Simulation summary

Task: estimate the r2SCAN+D4 result for monoclinic TiSiAs4O14 (space group #5).
Answer: volume 11.6 Å³ per atom

Task: estimate the PBEsol result for tetragonal Sr4As2O (space group #139).
Answer: volume 26.7 Å³ per atom

Task: estimate the vdW-DF3-opt2 result for tetragonal IrTh2C2 (space group #139).
Answer: volume 17.9 Å³ per atom

Q: What does rev-vdW-DF2 give for trigonal Pb2CaBr6 (space group #149)?
A: The volume is 35.1 Å³ per atom.